Relaxed structures from a DFT study of Al substituting for Si at the coincidence interface of tetragonal MoSi2(110) with O-terminated α-quartz SiO2(0001)

They can include metastable forms and reference structures, such as a clean host or a free molecule. Learned potentials proposed many of the starting structures, and made any amorphous part.

A periodic cell (AlMo47O84Si128), relaxed in r2SCAN with the first 48 atoms held:
260
Lattice="13.5521 0 0 6.7438 11.755 0 -0.2335 0.089 22.9267" pbc="T T T"
Si 16.516 5.208 0.252
Si 14.206 8.975 0.281
Si 16.353 10.419 0.336
Si 7.395 2.476 0.444
Si 11.933 5.32 0.374
Si 7.378 5.059 0.493
Si 9.69 6.48 0.521
Si 7.354 10.395 0.459
Si 11.919 10.469 0.474
Mo 9.691 11.632 0.635
Si 2.939 2.711 0.666
Mo 9.672 3.852 0.741
Mo 14.16 3.919 0.703
Mo 7.372 7.801 0.739
Mo 16.52 7.82 0.676
Mo 18.681 11.581 0.721
Si 5.207 1.284 0.845
Mo 5.17 3.839 0.82
Si 14.221 6.475 0.783
Mo 11.906 7.844 0.814
Mo 14.148 11.671 0.774
Si 9.551 1.259 0.918
Si 5.196 6.381 0.853
Si 9.777 9.135 0.862
Si 18.684 9.075 0.961
Si 13.561 1.619 1.105
Si 11.735 5.017 20.385
Si 16.52 6.663 20.63
Si 7.005 3.799 20.745
Si 12.997 10.16 20.708
Si 10.858 0.272 20.845
Si 2.146 1.629 20.866
O 11.549 3.495 20.899
Si 7.978 8.313 20.953
O 2.802 5.294 21.49
O 13.618 8.91 21.526
O 2.365 0.235 21.636
O 16.378 7.924 21.607
O 7.434 2.557 21.688
O 6.739 5.064 21.739
O 11.591 6.006 21.662
O 17.234 10.795 21.851
O 12.468 11.173 21.883
O 11.331 1.356 22
O 8.478 7.139 22.009
O 7.2 9.367 21.969
O 1.94 2.75 22.056
Si 11.523 3.014 22.494
Si 4.029 0.563 2.943
Mo 1.799 1.885 2.882
Si 8.574 3.204 2.909
Si 13.047 3.307 2.927
Si 6.302 4.481 2.928
Si 10.805 4.502 2.856
Si 15.311 4.529 2.897
Mo 8.553 5.827 2.934
Si 10.818 7.13 2.937
Si 15.355 7.148 2.921
Si 8.513 8.412 2.935
Si 13.06 8.454 2.913
Si 8.549 11.036 2.892
Si 13.07 11.021 2.902
Si 17.548 11.034 2.888
Si 8.533 0.552 3.006
Mo 6.289 1.891 3.009
Mo 10.834 1.871 2.984
Si 4.047 3.23 2.965
Mo 4.036 5.831 3.009
Mo 13.072 5.841 2.956
Si 6.309 7.116 2.976
Si 17.536 8.421 3.021
Mo 6.295 9.727 3.014
Mo 10.786 9.745 3.017
Mo 15.327 9.729 3.003
Si 13.071 0.472 3.067
Si 5.185 1.246 5.188
Si 0.668 1.255 5.215
Si 9.714 1.256 5.204
Si 2.891 2.546 5.19
Si 7.433 2.55 5.223
Si 11.94 2.557 5.216
Mo 14.203 3.842 5.187
Mo 5.163 3.858 5.225
Mo 9.689 3.856 5.2
Si 7.439 5.163 5.191
Si 11.94 5.167 5.208
Si 16.45 5.169 5.228
Si 9.66 6.449 5.173
Si 5.145 6.462 5.211
Si 14.178 6.465 5.181
Mo 7.416 7.766 5.231
Mo 11.933 7.768 5.207
Mo 16.448 7.77 5.245
Si 5.163 9.083 5.243
Si 9.674 9.082 5.201
Si 14.201 9.092 5.191
Si 7.406 10.365 5.247
Si 11.927 10.382 5.223
Si 16.431 10.375 5.212
Mo 9.644 11.712 5.2
Mo 14.179 11.695 5.229
Mo 18.7 11.689 5.239
Si 4.028 0.572 7.424
Si 10.803 7.108 7.431
Si 15.32 7.136 7.449
Mo 10.779 9.738 7.436
Si 8.566 0.606 7.463
Si 13.051 0.605 7.475
Mo 1.768 1.9 7.456
Mo 6.299 1.896 7.463
Mo 10.81 1.924 7.457
Si 4.047 3.212 7.463
Si 8.575 3.21 7.503
Si 13.06 3.199 7.536
Si 6.289 4.501 7.483
Si 10.815 4.483 7.53
Si 15.315 4.495 7.524
Mo 4.019 5.821 7.47
Mo 8.549 5.789 7.469
Mo 13.084 5.788 7.46
Si 6.287 7.116 7.497
Si 8.543 8.403 7.488
Si 13.055 8.431 7.461
Mo 6.272 9.707 7.497
Mo 15.309 9.748 7.479
Si 8.513 11.02 7.487
Si 13.046 11.046 7.5
Si 17.577 11.048 7.508
Si 17.606 8.457 7.551
Si 5.121 1.241 9.638
Mo 5.133 3.851 9.625
Mo 11.944 7.748 9.566
Mo 9.585 11.659 9.644
Si 9.787 1.277 9.721
Si 14.135 1.255 9.684
Si 2.921 2.438 9.65
Si 7.368 2.561 9.734
Si 7.46 5.102 9.725
Si 2.938 5.249 9.742
Si 9.738 6.442 9.675
Si 5.128 6.462 9.74
Si 14.158 6.478 9.72
Mo 7.449 7.713 9.726
Mo 16.436 7.839 9.706
Si 9.737 9.029 9.735
Mo 14.127 11.738 9.691
Mo 18.695 11.685 9.655
Mo 9.729 3.85 9.783
Mo 14.303 3.812 9.803
Si 12.04 5.105 9.766
Si 14.16 9.134 9.77
Si 7.372 10.325 9.779
Si 11.842 10.334 9.761
Si 16.397 10.472 9.754
Mo 5.131 9.125 10.198
Mo 11.939 2.517 10.806
Si 6.767 0.531 11.924
O 10.056 3.677 11.928
Si 15.645 3.927 11.883
Si 7.651 6.73 11.927
Si 16.647 8.708 11.947
Si 8.927 11.382 11.921
Al 12.328 7.553 12.018
O 3.588 3.242 12.26
O 5.428 1.282 12.516
O 18.25 8.782 12.532
O 12.469 2.021 12.61
O 0.838 0.106 12.708
O 8.766 5.858 12.726
O 13.749 6.908 12.729
O 6.354 6.692 12.948
O 15.783 9.635 12.948
O 9.579 10.26 12.866
O 7.669 0.216 13.236
Si 9.449 4.443 13.217
O 15.372 4.836 13.199
O 11.258 8.139 13.205
Si 4.527 2.389 13.305
Si 13.374 1.062 13.553
Si 5.562 7.92 13.649
Si 14.407 5.993 13.846
Si 10.457 9.336 13.86
O 8.256 3.619 14.014
Si 15.243 10.779 13.962
O 5.576 3.36 14.055
O 3.489 1.627 14.286
O 10.636 4.82 14.26
O 6.684 8.883 14.306
O 12.385 0.147 14.459
O 14.377 1.906 14.527
O 11.519 10.356 14.548
O 13.257 5.264 14.712
O 4.481 7.336 14.682
O 16.506 11.443 14.678
O 15.384 6.916 14.758
O 9.368 8.69 14.862
Si 6.928 3.526 14.957
O 14.197 10.078 14.962
Si 2.242 1.833 15.318
Si 11.786 5.105 15.36
Si 7.865 8.733 15.424
Si 17.875 11.754 15.468
Si 16.736 7.069 15.621
Si 12.724 10.247 15.619
O 6.728 4.88 15.818
O 7.007 2.259 15.973
O 2.445 3.242 16.056
O 11.424 6.462 16.176
O 7.614 7.345 16.171
O 2.286 0.587 16.348
O 10.895 1.377 16.266
O 11.89 3.845 16.367
O 3.434 5.696 16.426
O 7.768 9.993 16.408
O 12.475 8.932 16.493
O 18.145 10.517 16.481
O 12.685 11.61 16.47
O 16.577 8.35 16.595
Si 7.262 5.961 16.891
Si 6.568 1.192 17.116
Si 2.718 4.421 17.118
Si 11.31 2.609 17.218
Si 11.952 7.589 17.207
Si 8.476 11.14 17.283
O 8.62 5.38 17.543
Si 17.36 9.481 17.457
O 14.84 4.875 17.719
O 7.922 0.766 17.909
O 9.987 3.123 17.998
O 6.103 6.295 17.969
O 13.238 7.019 17.997
O 5.408 1.797 18.075
O 12.462 2.08 18.228
O 3.735 3.872 18.234
O 10.719 8.049 18.162
O 9.7 10.526 18.157
O 7.285 11.699 18.202
O 16.255 10.334 18.291
O 4.923 8.724 18.364
Si 9.346 4.461 18.648
Si 14.172 5.941 18.744
Si 5.562 7.386 19.044
Si 15.34 11.499 18.965
Si 13.243 0.965 19.096
Si 4.542 2.753 19.062
Si 10.348 9.341 19.067
O 10.557 5.316 19.31
O 15.377 6.712 19.479
O 8.212 4.059 19.716
O 13.21 5.129 19.749
O 11.716 9.817 19.779
O 14.139 10.838 19.804
O 9.574 0.617 19.939
O 3.439 1.927 19.924
O 4.433 6.671 19.927
O 6.866 7.801 19.92
O 18.901 11.816 19.912
O 5.603 3.496 20.014
O 0.749 1.707 20.059
O 9.243 8.919 20.182

A periodic cell (AlMo47O84Si128), relaxed in r2SCAN with the first 48 atoms held:
260
Lattice="13.5521 0 0 6.7438 11.755 0 -0.2335 0.089 22.9267" pbc="T T T"
Si 16.516 5.208 0.252
Si 14.206 8.975 0.281
Si 16.353 10.419 0.336
Si 7.395 2.476 0.444
Si 11.933 5.32 0.374
Si 7.378 5.059 0.493
Si 9.69 6.48 0.521
Si 7.354 10.395 0.459
Si 11.919 10.469 0.474
Mo 9.691 11.632 0.635
Si 2.939 2.711 0.666
Mo 9.672 3.852 0.741
Mo 14.16 3.919 0.703
Mo 7.372 7.801 0.739
Mo 16.52 7.82 0.676
Mo 18.681 11.581 0.721
Si 5.207 1.284 0.845
Mo 5.17 3.839 0.82
Si 14.221 6.475 0.783
Mo 11.906 7.844 0.814
Mo 14.148 11.671 0.774
Si 9.551 1.259 0.918
Si 5.196 6.381 0.853
Si 9.777 9.135 0.862
Si 18.684 9.075 0.961
Si 13.561 1.619 1.105
Si 11.735 5.017 20.385
Si 16.52 6.663 20.63
Si 7.005 3.799 20.745
Si 12.997 10.16 20.708
Si 10.858 0.272 20.845
Si 2.146 1.629 20.866
O 11.549 3.495 20.899
Si 7.978 8.313 20.953
O 2.802 5.294 21.49
O 13.618 8.91 21.526
O 2.365 0.235 21.636
O 16.378 7.924 21.607
O 7.434 2.557 21.688
O 6.739 5.064 21.739
O 11.591 6.006 21.662
O 17.234 10.795 21.851
O 12.468 11.173 21.883
O 11.331 1.356 22
O 8.478 7.139 22.009
O 7.2 9.367 21.969
O 1.94 2.75 22.056
Si 11.523 3.014 22.494
Si 4.029 0.565 2.943
Mo 1.799 1.886 2.882
Si 8.574 3.206 2.91
Si 13.048 3.309 2.927
Si 6.302 4.483 2.928
Si 10.806 4.505 2.856
Si 15.31 4.531 2.896
Mo 8.554 5.83 2.936
Si 10.82 7.133 2.94
Si 15.354 7.149 2.923
Si 8.514 8.414 2.934
Si 13.061 8.455 2.915
Si 8.55 11.038 2.891
Si 13.07 11.022 2.903
Si 17.548 11.036 2.89
Si 8.533 0.554 3.007
Mo 6.289 1.893 3.009
Mo 10.833 1.875 2.984
Si 4.047 3.231 2.964
Mo 4.034 5.832 3.008
Mo 13.073 5.843 2.959
Si 6.309 7.118 2.974
Si 17.534 8.423 3.02
Mo 6.296 9.729 3.013
Mo 10.787 9.747 3.017
Mo 15.326 9.731 3.006
Si 13.072 0.474 3.067
Si 5.187 1.248 5.187
Si 0.668 1.26 5.214
Si 9.714 1.259 5.205
Si 2.891 2.549 5.19
Si 7.433 2.554 5.223
Si 11.94 2.562 5.217
Mo 14.201 3.848 5.192
Mo 5.163 3.861 5.223
Mo 9.69 3.86 5.204
Si 7.439 5.168 5.192
Si 11.941 5.171 5.21
Si 16.449 5.172 5.227
Si 5.144 6.466 5.206
Si 9.663 6.454 5.178
Si 14.177 6.469 5.184
Mo 7.417 7.77 5.227
Mo 11.934 7.771 5.217
Mo 16.446 7.772 5.247
Si 5.16 9.089 5.239
Si 9.677 9.086 5.2
Si 14.201 9.094 5.196
Si 7.407 10.371 5.245
Si 11.928 10.384 5.223
Si 16.43 10.378 5.213
Mo 9.648 11.714 5.202
Mo 14.179 11.697 5.234
Mo 18.697 11.699 5.234
Si 4.031 0.578 7.421
Si 10.802 7.113 7.449
Mo 10.791 9.729 7.45
Si 8.567 0.611 7.463
Si 13.051 0.605 7.479
Mo 1.769 1.905 7.457
Mo 6.301 1.899 7.462
Mo 10.81 1.929 7.462
Si 4.048 3.218 7.462
Si 8.576 3.214 7.506
Si 13.063 3.201 7.531
Si 6.29 4.505 7.479
Si 10.81 4.49 7.535
Si 15.318 4.499 7.525
Mo 4.017 5.825 7.467
Mo 8.557 5.792 7.469
Mo 13.077 5.806 7.48
Si 6.284 7.126 7.482
Si 15.325 7.141 7.453
Si 8.541 8.413 7.476
Si 13.054 8.432 7.479
Mo 6.266 9.733 7.467
Mo 15.313 9.749 7.489
Si 8.513 11.027 7.481
Si 13.049 11.049 7.502
Si 17.581 11.051 7.51
Si 17.613 8.463 7.554
Si 5.123 1.256 9.639
Mo 5.142 3.855 9.619
Mo 7.402 7.761 9.646
Mo 9.59 11.662 9.638
Si 9.784 1.271 9.719
Si 14.139 1.265 9.685
Si 2.924 2.446 9.652
Si 7.371 2.573 9.732
Si 7.451 5.141 9.712
Si 2.957 5.245 9.748
Si 9.685 6.449 9.722
Si 5.139 6.472 9.739
Si 14.181 6.469 9.707
Mo 11.949 7.746 9.658
Mo 16.445 7.841 9.719
Si 9.707 9.035 9.718
Mo 14.127 11.739 9.692
Mo 18.701 11.693 9.665
Mo 14.304 3.82 9.799
Mo 9.726 3.852 9.791
Si 12.039 5.07 9.752
Si 14.183 9.149 9.766
Si 7.364 10.342 9.764
Si 11.837 10.362 9.756
Si 16.413 10.47 9.75
Mo 5.176 9.107 10.259
Mo 11.908 2.509 10.82
Si 6.753 0.548 11.918
O 10.106 3.604 11.934
Si 15.632 3.959 11.875
Si 8.934 11.38 11.907
Al 7.633 6.639 11.979
Si 12.281 7.579 11.988
Si 16.626 8.708 11.959
O 3.537 3.257 12.325
O 5.405 1.295 12.498
O 18.233 8.844 12.525
O 12.488 2.002 12.615
O 0.857 0.076 12.726
O 8.882 5.806 12.799
O 13.566 6.954 12.772
O 9.617 10.244 12.828
O 15.745 9.648 12.936
O 6.215 6.665 12.975
O 15.334 4.958 13.127
O 7.641 0.231 13.24
Si 9.494 4.385 13.235
O 11.341 8.16 13.172
Si 4.518 2.394 13.32
Si 13.387 1.044 13.557
Si 5.525 7.928 13.647
Si 14.357 6.037 13.849
Si 10.464 9.338 13.845
O 8.282 3.548 14.017
Si 15.231 10.8 13.956
O 5.587 3.354 14.052
O 3.512 1.605 14.316
O 10.695 4.67 14.305
O 6.683 8.875 14.29
O 12.398 0.134 14.468
O 14.395 1.892 14.525
O 11.519 10.332 14.559
O 13.272 5.254 14.731
O 15.315 7.003 14.725
O 4.396 7.469 14.7
O 16.507 11.461 14.652
O 9.375 8.616 14.779
Si 6.947 3.505 14.949
O 14.199 10.095 14.97
Si 2.252 1.834 15.328
Si 11.807 5.056 15.395
Si 7.877 8.711 15.384
Si 17.872 11.754 15.459
Si 16.665 7.129 15.617
Si 12.729 10.236 15.635
O 6.758 4.863 15.81
O 6.99 2.237 15.971
O 2.445 3.262 16.03
O 11.421 6.436 16.169
O 7.628 7.346 16.172
O 10.902 1.383 16.255
O 7.846 9.995 16.342
O 2.289 0.617 16.391
O 11.961 3.837 16.442
O 3.369 5.73 16.376
O 12.484 8.899 16.475
O 18.113 10.508 16.47
O 12.671 11.588 16.498
O 16.491 8.367 16.642
Si 7.273 5.955 16.882
Si 6.557 1.183 17.123
Si 2.715 4.436 17.098
Si 11.322 2.59 17.236
Si 11.951 7.565 17.202
Si 8.489 11.131 17.279
O 8.628 5.381 17.547
Si 17.337 9.483 17.465
O 14.843 4.86 17.733
O 7.915 0.768 17.914
O 9.991 3.118 17.997
O 6.108 6.291 17.958
O 13.235 6.998 17.993
O 5.397 1.791 18.078
O 12.451 2.027 18.248
O 3.76 3.894 18.195
O 10.72 8.042 18.152
O 9.709 10.52 18.16
O 7.27 11.639 18.195
O 4.915 8.712 18.341
O 16.265 10.352 18.322
Si 9.35 4.456 18.649
Si 14.174 5.929 18.75
Si 5.563 7.382 19.033
Si 15.338 11.514 18.979
Si 13.246 0.916 19.101
Si 4.539 2.77 19.051
Si 10.352 9.332 19.066
O 10.562 5.314 19.306
O 15.375 6.711 19.48
O 8.217 4.056 19.719
O 13.214 5.124 19.759
O 11.722 9.807 19.774
O 14.139 10.85 19.814
O 9.575 0.638 19.946
O 3.426 1.958 19.914
O 4.432 6.671 19.92
O 6.864 7.806 19.915
O 18.903 11.779 19.927
O 0.754 1.671 20.049
O 5.605 3.505 20.005
O 9.248 8.91 20.18

A periodic cell (AlMo47O84Si128), relaxed in r2SCAN with the first 48 atoms held:
260
Lattice="13.5521 0 0 6.7438 11.755 0 -0.2335 0.089 22.9267" pbc="T T T"
Si 16.516 5.208 0.252
Si 14.206 8.975 0.281
Si 16.353 10.419 0.336
Si 7.395 2.476 0.444
Si 11.933 5.32 0.374
Si 7.378 5.059 0.493
Si 9.69 6.48 0.521
Si 7.354 10.395 0.459
Si 11.919 10.469 0.474
Mo 9.691 11.632 0.635
Si 2.939 2.711 0.666
Mo 9.672 3.852 0.741
Mo 14.16 3.919 0.703
Mo 7.372 7.801 0.739
Mo 16.52 7.82 0.676
Mo 18.681 11.581 0.721
Si 5.207 1.284 0.845
Mo 5.17 3.839 0.82
Si 14.221 6.475 0.783
Mo 11.906 7.844 0.814
Mo 14.148 11.671 0.774
Si 9.551 1.259 0.918
Si 5.196 6.381 0.853
Si 9.777 9.135 0.862
Si 18.684 9.075 0.961
Si 13.561 1.619 1.105
Si 11.735 5.017 20.385
Si 16.52 6.663 20.63
Si 7.005 3.799 20.745
Si 12.997 10.16 20.708
Si 10.858 0.272 20.845
Si 2.146 1.629 20.866
O 11.549 3.495 20.899
Si 7.978 8.313 20.953
O 2.802 5.294 21.49
O 13.618 8.91 21.526
O 2.365 0.235 21.636
O 16.378 7.924 21.607
O 7.434 2.557 21.688
O 6.739 5.064 21.739
O 11.591 6.006 21.662
O 17.234 10.795 21.851
O 12.468 11.173 21.883
O 11.331 1.356 22
O 8.478 7.139 22.009
O 7.2 9.367 21.969
O 1.94 2.75 22.056
Si 11.523 3.014 22.494
Si 4.032 0.563 2.94
Mo 1.802 1.885 2.882
Si 8.578 3.205 2.91
Si 13.05 3.307 2.927
Si 6.305 4.482 2.928
Si 10.808 4.503 2.856
Si 15.313 4.529 2.897
Mo 8.558 5.828 2.936
Si 10.822 7.131 2.941
Si 15.357 7.148 2.922
Si 8.516 8.411 2.935
Si 13.063 8.454 2.915
Si 8.552 11.036 2.89
Si 13.073 11.02 2.903
Si 17.551 11.034 2.89
Si 8.536 0.552 3.007
Mo 6.293 1.892 3.007
Mo 10.837 1.872 2.983
Si 4.05 3.23 2.965
Mo 4.038 5.832 3.009
Mo 13.075 5.841 2.958
Si 6.313 7.116 2.977
Si 17.538 8.421 3.021
Mo 6.297 9.727 3.013
Mo 10.789 9.745 3.017
Mo 15.329 9.729 3.005
Si 13.074 0.472 3.067
Si 5.192 1.247 5.185
Si 0.672 1.256 5.213
Si 9.72 1.257 5.204
Si 2.897 2.547 5.189
Si 7.439 2.552 5.221
Si 11.945 2.558 5.215
Mo 14.205 3.848 5.188
Mo 5.17 3.86 5.222
Mo 9.695 3.859 5.204
Si 2.903 5.17 5.228
Si 7.445 5.165 5.192
Si 11.945 5.167 5.209
Si 5.151 6.463 5.21
Si 9.667 6.45 5.179
Si 14.183 6.466 5.183
Mo 7.422 7.767 5.231
Mo 11.94 7.765 5.214
Mo 16.452 7.771 5.248
Si 5.167 9.083 5.241
Si 9.681 9.081 5.202
Si 14.205 9.092 5.197
Si 7.411 10.365 5.242
Si 11.933 10.381 5.225
Si 16.435 10.376 5.213
Mo 9.651 11.71 5.197
Mo 14.185 11.696 5.23
Mo 18.705 11.69 5.237
Si 4.04 0.575 7.415
Mo 1.771 1.912 7.442
Si 10.813 7.112 7.449
Mo 10.805 9.712 7.44
Si 8.573 0.609 7.465
Si 13.062 0.609 7.478
Mo 6.311 1.899 7.455
Mo 10.815 1.925 7.456
Si 4.053 3.212 7.462
Si 8.583 3.211 7.505
Si 13.068 3.195 7.534
Si 6.295 4.5 7.482
Si 10.819 4.484 7.533
Si 15.323 4.495 7.521
Mo 4.024 5.823 7.469
Mo 8.558 5.791 7.479
Mo 13.082 5.803 7.48
Si 6.292 7.118 7.494
Si 15.327 7.139 7.452
Si 8.554 8.405 7.491
Si 13.061 8.429 7.484
Mo 6.28 9.709 7.49
Mo 15.317 9.749 7.486
Si 8.523 11.021 7.466
Si 13.055 11.049 7.502
Si 17.588 11.049 7.506
Si 17.614 8.459 7.551
Si 5.117 1.245 9.629
Mo 5.14 3.853 9.62
Mo 9.617 11.661 9.562
Si 0.633 1.229 9.703
Si 9.805 1.284 9.729
Si 2.925 2.417 9.665
Si 7.371 2.561 9.73
Si 7.46 5.103 9.727
Si 2.953 5.243 9.743
Si 5.134 6.465 9.737
Si 9.723 6.45 9.684
Si 14.19 6.465 9.705
Mo 7.446 7.719 9.718
Mo 11.962 7.747 9.668
Mo 16.446 7.842 9.709
Mo 14.131 11.743 9.696
Mo 18.713 11.687 9.655
Mo 14.306 3.807 9.795
Mo 9.733 3.857 9.795
Si 12.046 5.07 9.756
Si 9.731 9.068 9.753
Si 14.19 9.152 9.772
Si 7.401 10.339 9.757
Si 11.841 10.375 9.761
Si 16.415 10.481 9.751
Mo 5.154 9.129 10.192
Mo 11.979 2.496 10.81
Si 6.747 0.54 11.927
O 10.009 3.709 11.935
Si 15.624 3.931 11.869
Si 7.617 6.732 11.917
Si 16.666 8.729 11.939
Si 12.324 7.539 12.002
Al 8.918 11.301 11.96
O 3.552 3.256 12.29
O 5.41 1.3 12.519
O 18.267 8.812 12.527
O 12.464 2.036 12.612
O 8.738 5.894 12.744
O 13.663 6.922 12.704
O 9.676 9.988 12.736
O 0.78 0.075 12.796
O 6.304 6.671 12.919
O 15.793 9.646 12.943
O 7.627 0.197 13.247
Si 9.403 4.464 13.223
O 15.32 4.878 13.157
Si 4.49 2.386 13.319
O 11.415 7.992 13.264
Si 13.35 1.053 13.58
Si 5.551 7.915 13.638
Si 14.362 6.001 13.838
Si 10.481 9.2 13.837
O 8.202 3.633 14
Si 15.215 10.765 13.965
O 5.524 3.353 14.096
O 3.44 1.596 14.268
O 10.58 4.827 14.287
O 6.709 8.828 14.302
O 12.308 0.19 14.48
O 14.322 1.926 14.578
O 11.501 10.241 14.556
O 13.203 5.281 14.681
O 15.336 6.941 14.727
O 4.439 7.353 14.653
O 16.444 11.441 14.724
O 9.402 8.509 14.824
O 14.173 10.021 14.938
Si 6.894 3.538 14.967
Si 2.209 1.848 15.319
Si 11.744 5.105 15.368
Si 7.907 8.692 15.403
Si 17.822 11.763 15.494
Si 16.698 7.09 15.596
Si 12.715 10.214 15.62
O 6.714 4.906 15.811
O 6.999 2.28 15.993
O 2.457 3.28 16.004
O 11.415 6.464 16.192
O 10.829 1.375 16.307
O 7.598 7.375 16.252
O 7.883 10.021 16.298
O 2.288 0.65 16.403
O 11.874 3.838 16.363
O 3.397 5.725 16.41
O 12.681 11.616 16.409
O 18.127 10.518 16.491
O 16.541 8.367 16.572
O 12.492 8.934 16.552
Si 7.258 5.957 16.91
Si 6.56 1.179 17.103
Si 2.721 4.426 17.101
Si 11.306 2.602 17.23
Si 11.949 7.581 17.233
Si 8.493 11.146 17.267
O 8.622 5.357 17.536
Si 17.345 9.471 17.453
O 14.844 4.855 17.728
O 7.912 0.739 17.892
O 10.005 3.123 18.039
O 6.101 6.255 18
O 13.232 6.993 18.01
O 5.399 1.762 18.076
O 12.483 2.057 18.204
O 3.754 3.863 18.196
O 10.709 8.042 18.177
O 9.704 10.529 18.159
O 7.261 11.634 18.181
O 4.91 8.691 18.338
O 16.249 10.316 18.308
Si 9.352 4.465 18.66
Si 14.177 5.921 18.752
Si 4.545 2.747 19.049
Si 5.562 7.373 19.046
Si 15.338 11.493 18.965
Si 13.25 0.933 19.076
Si 10.346 9.345 19.073
O 10.563 5.332 19.309
O 15.382 6.704 19.474
O 8.222 4.073 19.733
O 13.217 5.113 19.762
O 11.717 9.818 19.778
O 14.138 10.842 19.809
O 9.575 0.615 19.934
O 3.439 1.944 19.927
O 4.437 6.669 19.941
O 6.866 7.811 19.913
O 18.899 11.811 19.91
O 0.764 1.676 20.031
O 5.615 3.494 19.991
O 9.243 8.927 20.189
